Compound & Case & Method & Remark & Result \\
\hline
amorphous Ga-Zn oxide (Ga:Zn = 1:2) & O atom (bonded to 1 Ga and 3 Zn; 3.29 Å from the defect) at interstitial H (charge -1; as H on metal; nearest metals Zn at 1.7 Å, Zn at 1.8 Å, Zn at 2.7 Å, Zn at 3.0 Å and Zn at 3.3 Å) & LAK on r2SCAN geometries & such values missed their lab check; a learned potential made the glass; usually not the lowest form at this charge; includes a lasting rearrangement of the glass & ¹⁷O C_Q 1.88 MHz \\
non-crystalline In-Ga oxide of metal composition In:Ga = 1:5 & O atom (bonded to 1 In and 2 Ga at 1.85 to 2.11 Å), sample 5, generated by quenching, no defect introduced & r2SCAN & such values missed their lab check; a learned potential made the glass & ¹⁷O C_Q 4.87 MHz; asymmetry parameter of the nuclear quadrupole interaction 0.43 \\
non-crystalline In-Ga oxide of metal composition In:Ga = 1:2 & O atom (bonded to 2 In and 1 Ga; 2.97 Å from the defect) at interstitial H (charge -1; as H on metal; nearest metals Ga at 1.7 Å, In at 2.1 Å, Ga at 2.5 Å, Ga at 3.1 Å and Ga at 3.4 Å) & r2SCAN & such values missed their lab check; a learned potential made the glass; usually not the lowest form at this charge & ¹⁷O C_Q 5.72 MHz; asymmetry parameter of the nuclear quadrupole interaction 0.64 \\
non-crystalline Ga-Zn oxide of metal composition Ga:Zn = 1:1 & O atom (bonded to 2 Ga and 2 Zn at 1.88 to 2.32 Å), sample 5, generated by quenching, no defect introduced & r2SCAN & such values missed their lab check; a learned potential made the glass; the sign means little, as η is near 1 & ¹⁷O C_Q 2.60 MHz; asymmetry parameter of the nuclear quadrupole interaction 0.95 \\
amorphous oxide with a metal composition of In:Ga:Zn = 2:3:1 & O atom (bonded to 2 Ga and 1 Zn; 1.89 Å from the defect) at interstitial H (charge +1; as a hydroxyl; nearest metals Ga at 2.4 Å, In at 2.5 Å, Ga at 2.5 Å, Ga at 2.8 Å and Ga at 3.0 Å) & r2SCAN & such values missed their lab check; a learned potential made the glass; includes a lasting rearrangement of the glass & ¹⁷O C_Q 4.11 MHz; asymmetry parameter of the nuclear quadrupole interaction 0.72 \\
non-crystalline In-Ga oxide of metal composition In:Ga = 3:1 & O atom (bonded to 3 In and 1 Ga; 2.96 Å from the defect) at interstitial H (charge -1; as a hydroxyl; nearest metals Ga at 2.7 Å, Ga at 2.7 Å, In at 2.8 Å, In at 2.8 Å and Ga at 3.2 Å) & HSE06 on r2SCAN geometries & such values missed their lab check; a learned potential made the glass; metals trap two of the electrons, and in HSE06 such forms are almost never as stable as charge +1; includes a lasting rearrangement of the glass; the sign means little, as η is near 1 & ¹⁷O C_Q -2.12 MHz \\
amorphous oxide with a metal composition of In:Ga:Zn = 2:1:3 & O atom (bonded to 2 In and 2 Zn; 3.63 Å from the defect) at interstitial H (charge +1; as a hydroxyl; nearest metals Zn at 2.5 Å, Zn at 2.5 Å, Zn at 2.6 Å, In at 2.7 Å and In at 3.2 Å) & LAK on r2SCAN geometries & such values missed their lab check; a learned potential made the glass; includes a lasting rearrangement of the glass & ¹⁷O C_Q -2.95 MHz \\
In$_2$O$_3$ in the amorphous phase & O atom (bonded to 3 In; 2.85 Å from the defect) at an O vacancy holding one H (charge +1; as H on metal; the missing O was bonded to 4 In; nearest metals In at 1.9 Å, In at 2.2 Å, In at 2.2 Å, In at 2.7 Å and In at 3.4 Å) & HSE06 on r2SCAN geometries & such values missed their lab check; a learned potential made the glass; the sign means little, as η is near 1 & ¹⁷O C_Q 4.77 MHz \\
amorphous Ga-Zn oxide (Ga:Zn = 2:1) & O atom (bonded to 3 Ga at 1.86 to 1.90 Å), defect-free, quenched sample 8 & HSE06 on r2SCAN geometries & such values missed their lab check; a learned potential made the glass & ¹⁷O C_Q 5.57 MHz \\
amorphous oxide with a metal composition of In:Ga:Zn = 2:1:2 & O atom (bonded to 1 In and 2 Ga; 3.10 Å from the defect) at an O vacancy (charge 0; the missing O was bonded to 2 Ga and 1 Zn; nearest metals Ga at 1.3 Å, Zn at 1.9 Å, Ga at 2.7 Å, Zn at 2.8 Å and In at 3.4 Å) & LAK on r2SCAN geometries & such values missed their lab check; a learned potential made the glass; includes a lasting rearrangement of the glass & ¹⁷O C_Q 5.17 MHz \\
non-crystalline In-Zn oxide of metal composition In:Zn = 1:2 & O atom (bonded to 2 In and 2 Zn; 2.84 Å from the defect) at interstitial H (charge -1; as H on metal; nearest metals Zn at 1.6 Å, Zn at 1.7 Å, Zn at 3.2 Å, Zn at 3.2 Å and Zn at 3.2 Å) & LAK on r2SCAN geometries & such values missed their lab check; a learned potential made the glass; usually not the lowest form at this charge & ¹⁷O C_Q 0.50 MHz \\
non-crystalline In-Ga oxide of metal composition In:Ga = 2:1 & O atom (bonded to 2 In and 2 Ga; 2.89 Å from the defect) at an O vacancy holding two H (charge +2; as one H on metal and a hydroxyl; the missing O was bonded to 1 In and 2 Ga; nearest metals Ga at 1.8 Å, Ga at 2.0 Å, In at 2.6 Å, In at 3.3 Å and In at 3.3 Å) & HSE06 on r2SCAN geometries & such values missed their lab check; a learned potential made the glass; includes a lasting rearrangement of the glass & ¹⁷O C_Q -2.78 MHz \\
non-crystalline In-Zn oxide of metal composition In:Zn = 5:1 & O atom (bonded to 3 In and 1 Zn at 2.09 to 2.21 Å), sample 6, generated by quenching, no defect introduced & r2SCAN & such values missed their lab check; a learned potential made the glass & ¹⁷O C_Q -1.77 MHz; asymmetry parameter of the nuclear quadrupole interaction 0.67 \\
non-crystalline Ga-Zn oxide of metal composition Ga:Zn = 1:5 & O atom (bonded to 4 Zn; 3.78 Å from the defect) at interstitial H (charge +1; as a hydroxyl; nearest metals Zn at 2.3 Å, Zn at 2.4 Å, Zn at 2.4 Å, Ga at 2.6 Å and Zn at 3.1 Å) & LAK on r2SCAN geometries & such values missed their lab check; a learned potential made the glass; includes a lasting rearrangement of the glass & ¹⁷O C_Q -1.44 MHz \\
amorphous In-Ga-Zn oxide (In:Ga:Zn = 1:1:4) & O atom (bonded to 4 Zn at 1.91 to 1.98 Å), defect-free, quenched sample 6 & HSE06 on r2SCAN geometries & such values missed their lab check; a learned potential made the glass & ¹⁷O C_Q -3.10 MHz \\
amorphous oxide with a metal composition of In:Ga:Zn = 5:1:6 & O atom (bonded to 1 In, 1 Ga and 2 Zn; to 1 Ga and 2 Zn without the defect; 3.52 Å from the defect) at interstitial H (charge -1; as H on metal; nearest metals In at 1.9 Å, In at 2.1 Å, Zn at 2.7 Å, Zn at 2.9 Å and In at 3.1 Å) & r2SCAN & such values missed their lab check; a learned potential made the glass; usually not the lowest form at this charge; the sign means little, as η is near 1 & ¹⁷O C_Q -1.51 MHz; asymmetry parameter of the nuclear quadrupole interaction 0.90 \\